Computed values

LuGa4AlP6 (P3m1) by hybrid DFT (HSE06) => theoretical band gap 1.83 eV
Ag5Cu (P-3m1) by optPBE-vdW => theoretical band gap 0.00 eV
α-cristobalite germania, +2% biaxial strain parallel to (110) by DFT (r2SCAN) => theoretical band gap 4.20 eV [expt.: unstrained GeO2 (amorphous): optical gap = 5.6 eV (absorption edge, fused glass)]
hexagonal gallium(III) nitride, strained +2.25% in shear between [1-100] and [11-20] by LAK => theoretical band gap 2.45 eV [expt.: unstrained GaN (wurtzite, P63mc): band gap = 3.4 eV (at Γ)]
WPtAg (P4/nmm), -2.4% biaxial strain parallel to (001) by r2SCAN+D3(BJ)-ATM+SOC => theoretical band gap 0.00 eV
manganese(II) hexafluorotitanate (P-1) by GW (G0W0@r2SCAN) => theoretical band gap 4.57 eV
CaCd2Al2Se6 (P1), using the CaMg2Al2Se6 cell parameters by DD-r2SCANH => theoretical band gap 3.28 eV
Ag3VTe4 (P-43m) by DFT-LDA => theoretical band gap 0.46 eV
Al2Ga2N2PAs (Fmm2) by SG4 => theoretical band gap 0.00 eV
Hg4S3Te (Cm) by DFT (r2SCAN) => theoretical band gap 0.00 eV
Au4Ge4Bi3Sb (P3m1) by hybrid DFT (HSE06) => theoretical band gap 0.00 eV
V2Au (P-1) by hybrid DFT (HSE06) => theoretical band gap 0.00 eV